Simulation summary

| Compound | Case | Method | Remark | lg(kf/s⁻¹), ZPE-corrected, at 125 °C | lg(kf/s⁻¹), ZPE-corrected, at 400 °C | log10 of the reverse-reaction rate per second with zero-point vibrational energy correction, 125 °C | log10 of the reverse-reaction rate per second with zero-point vibrational energy correction, 400 °C |
|---|---|---|---|---|---|---|---|
| regular O atom near the interface of nitrided SiO2 on the polar faces of 4H-SiC | 1.5 Å into the amorphous SiO2 from interface 2, the C face, (000-1), of 4H-SiC against nitrided SiO2, total charge +1, reaction: H in a bond of the channel → H on the interface's O | HISS + transition-state theory with a kT/h prefactor | one path at one site in one model; not checked against measurements | 6.7 | 9.5 | -7.3 | 1.2 |